- Ca₃AgAu₃ (Imm2): r2SCAN free-carrier plasma frequency 4.29 eV, root mean square (RMS) electron velocity on the Fermi surface 6.32 ×10⁵ m/s, product of electrical resistivity ρ and carrier mean free path λ 18.5 ×10⁻¹⁶ Ω m², ω_p,min 3.59 eV, ω_p,max 4.95 eV, ρλ along the most favorable axis 15.2 ×10⁻¹⁶ Ω m²